{"formula": "α-cristobalite SiO2(101) with 4.9 single silanols per nm²", "case": "C atom (in C8H17CoN2; bonded to H, N and 2 C; one of 2 alike) of the adsorbed product of the step O-H* + Co(iPr-amd)2 → O-Co(iPr-amd)* + HiPr-amd (iPr-amd = N,N'-diisopropylacetamidinato), coverage 0.61 per nm²", "xc": "PBEsol ΔSCF on r2SCAN+rVV10 geometries", "remark": "its lab check passed, but had no case like this; the product may have lower forms", "C 1s BE (vs. E_vac of the adsorbate-free surface, one-point calibration to experiment) [eV]": 291.09}
{"formula": "Si(100)-(2×1), with one F on each dimer atom", "case": "C atom (in C2H5; bonded to 2 H and C, and to Si of the surface) of reacted AlEt3 (split into C4H10AlF (with F from the slab, on F) and C2H5 (on Si)), coverage 0.85 per nm²", "xc": "HSE06 ΔSCF on r2SCAN+rVV10 geometries", "remark": "its lab check passed, but had no case like this; other products may be lower", "C 1s BE (vs. E_vac of the adsorbate-free surface, one-point calibration to experiment) [eV]": 289.99}
{"formula": "pristine Ir(111)", "case": "C atom (bonded to 2 H, N and C; one of 2 alike) of intact adsorbed HNEt2, coverage 0.98 × 10¹⁴ cm⁻²", "xc": "PBEsol ΔSCF on r2SCAN+rVV10 geometries", "remark": "its lab check passed, but had no case like this", "C 1s BE (vs. EF, one-point calibration to experiment) [eV]": 285.32}
{"formula": "Cl:Si0.5Ge0.5(100)-(2×1) with both atoms of every dimer singly Cl-terminated", "case": "C atom (bonded to H and 2 C; one of 3 alike) of intact adsorbed pyridine, coverage 0.82 × 10¹⁴ cm⁻²", "xc": "PBEsol ΔSCF on r2SCAN+rVV10 geometries", "remark": "one random arrangement of the alloy; a bond of the surface opens; less sure, as electrons probably drifted into a level that the hole pulls down", "C 1s BE (vs. E_vac of the adsorbate-free surface, one-point calibration to experiment) [eV]": 291.27}